| crystal | symmetry | functional | magnetization M [Bohr magnetons per atom] |
|---|---|---|---|
| Ge2Nb9S6 | P-62m, No. 189 | PBEsol | 0.00 |
| Ba32Y15AgO46(O2)F16 | Cm, No. 8 | r²SCAN | 0.00 |